Computed values

## beryllium monoxide [P6_3mc], shear displacement of 1/3[1-100] across the (0001) slip plane, glide set, 3% tensile strain normal to the slip plane, including the work done against the constant normal stress
PBEsol on r2SCAN geometries results
remark: not checked against measurements
unstable stacking energy, atoms relaxed only perpendicular to the fault plane: 1577 mJ/m²
GSFE at full slip (normal relaxation only): 58.3 mJ/m²

## gas-phase reaction Ru(EtCp)2 + H2O → Ru(EtCp)(OH) + EtCpH
transition-state theory on CCSD(T)//PBE0-D3(BJ) results
remark: not checked against measurements; the saddle lies below the separated products; the barrier from the reactants' complex may be much higher
base-10 logarithm of the per-molecule reaction rate in s⁻¹ at 200 °C and p(co-reactant) = 100 Pa: -21.0
base-10 logarithm of the per-molecule reaction rate in s⁻¹ at 300 °C and p(co-reactant) = 100 Pa: -16.6
base-10 logarithm of the per-molecule reaction rate in s⁻¹ at 400 °C and p(co-reactant) = 100 Pa: -13.7